Computed values

Task: estimate the MACE-MPA-0 (machine-learned potential) result for Ge2Si3O10 (space group C2).
Answer: frequency of the lowest Γ-point optical mode (negative values denote imaginary frequencies) 34.22 cm⁻¹

Q: What does DFT (LDA) give for Co2ZrSi2 (space group No. 139) (uniaxial strain ε = -2.25% along [110])?
A: The frequency of the lowest Γ-point optical mode (negative values denote imaginary frequencies) is 174.7 cm⁻¹.

Q: What does MACE-MPA-0 (machine-learned potential) give for GaAlNP (space group No. 8)?
A: The frequency of the lowest Γ-point optical mode (negative values denote imaginary frequencies) is 77.89 cm⁻¹.

Task: estimate the DFT (PBE) result for TiIr2Al (space group P4/mmm).
Answer: frequency of the lowest Γ-point optical mode (negative values denote imaginary frequencies) 90.11 cm⁻¹

Task: estimate the WC result for GaInPSb (space group No. 25) ((001) biaxial strain, ε = +2%).
Answer: frequency of the lowest Γ-point optical mode (negative values denote imaginary frequencies) 55.10 cm⁻¹

Q: What does MACE-MPA-0 (machine-learned potential) give for In4AlSb5 (space group R3m)?
A: The frequency of the lowest Γ-point optical mode (negative values denote imaginary frequencies) is 25.31 cm⁻¹.

Q: What does RPBE give for InGa2As3 (space group No. 119) ((001) biaxial strain, ε = -1.6%)?
A: The frequency of the lowest Γ-point optical mode (negative values denote imaginary frequencies) is 56.37 cm⁻¹.

Q: What does SevenNet-l3i5 (machine-learned potential) give for Y2Sc3AlN6 (space group P3m1)?
A: The frequency of the lowest Γ-point optical mode (negative values denote imaginary frequencies) is 85.01 cm⁻¹.

Q: What does CHGNet 0.3.0 (machine-learned potential) give for SnSiO4 (space group No. 65) ((001) biaxial strain, ε = +2%)?
A: The frequency of the lowest Γ-point optical mode (negative values denote imaginary frequencies) is 134.4 cm⁻¹.

Q: What does PET-MAD-S 1.6 (machine-learned potential) give for wurtzite LiBr?
A: The frequency of the lowest Γ-point optical mode (negative values denote imaginary frequencies) is 43.42 cm⁻¹.

Task: estimate the MACE-MPA-0 (machine-learned potential) result for BaSiO3 (space group No. 38).
Answer: frequency of the lowest Γ-point optical mode (negative values denote imaginary frequencies) 123.3 cm⁻¹

Task: estimate the PET-OMat-S (machine-learned potential) result for ScRuNi2O6 (space group R3) (remark: not the ground state).
Answer: frequency of the lowest Γ-point optical mode (negative values denote imaginary frequencies) 162.8 cm⁻¹

Task: estimate the DFT (PBE) result for K2NiF4-type Ba2PbO4 (at p = 15 GPa).
Answer: frequency of the lowest Γ-point optical mode (negative values denote imaginary frequencies) 97.66 cm⁻¹

Q: What does PET-MAD-S 1.6 (machine-learned potential) give for TiV (space group No. 59)?
A: The frequency of the lowest Γ-point optical mode (negative values denote imaginary frequencies) is 69.13 cm⁻¹.

Q: What does PBE+U give for cubic SrTiO3 (space group No. 221) (uniaxial ε_[111] = +1.6%, ε⊥ = 0)?
A: The frequency of the lowest Γ-point optical mode (negative values denote imaginary frequencies) is 83.81 cm⁻¹.

Task: estimate the SevenNet-0 (machine-learned potential) result for CuAlTi2O6 (space group No. 123).
Answer: frequency of the lowest Γ-point optical mode (negative values denote imaginary frequencies) -319.2 cm⁻¹

Q: What does GFN1-xTB (tight binding) give for BAl3P2As2 (space group No. 156)?
A: The frequency of the lowest Γ-point optical mode (negative values denote imaginary frequencies) is 49.92 cm⁻¹.

Task: estimate the SevenNet-l3i5+D3(BJ) (machine-learned potential) result for Ga2SiO5 (space group No. 58).
Answer: frequency of the lowest Γ-point optical mode (negative values denote imaginary frequencies) 79.65 cm⁻¹

Task: estimate the PBE+D3(BJ) result for wurtzite CdSe (space group P63mc) (-1.6% biaxial strain in the (11-20) plane).
Answer: frequency of the lowest Γ-point optical mode (negative values denote imaginary frequencies) 27.23 cm⁻¹

Task: estimate the AM05 result for Be (space group No. 194) ((0001) biaxial strain, ε = +1.6%) (remark: doubtful).
Answer: frequency of the lowest Γ-point optical mode (negative values denote imaginary frequencies) 492.0 cm⁻¹

Q: What does optB88-vdW give for 1T-HfS2?
A: The frequency of the lowest Γ-point optical mode (negative values denote imaginary frequencies) is 137.3 cm⁻¹.

Q: What does DFT (LDA) give for Cu2TlGaS4 (space group I-4)?
A: The frequency of the lowest Γ-point optical mode (negative values denote imaginary frequencies) is 68.75 cm⁻¹.

Q: What does DFT (r2SCAN) give for GeSi5N8 (space group No. 166)?
A: The frequency of the lowest Γ-point optical mode (negative values denote imaginary frequencies) is 228.7 cm⁻¹, the mean electronic dielectric constant ε∞ is 5.125, the isotropically averaged refractive index n(λ → ∞) is 2.264 and the birefringence Δn (ne − no) is 0.022.

Task: estimate the MACE-MPA-0+D3(BJ) (machine-learned potential) result for Hf2ZrSSe5 (space group No. 156) ((0001) biaxial strain, ε = +1.6%).
Answer: frequency of the lowest Γ-point optical mode (negative values denote imaginary frequencies) 16.80 cm⁻¹